Calculated properties

Formula; System; Theory; Remark; Bond length Cl-Al (to the surface) [Å]; Height above the adsorbate-free surface's top heavy atom [Å]
clean α-Al₂O₃(0001) surface; "Cl atom (bonded to Al of the surface; one of 2 alike) of reacted SiCl2 (split into Si (on O) and 2 × Cl (on Al)), at a coverage of 0.73/nm²"; r2SCAN+rVV10; other products may be lower; 2.11; 2.6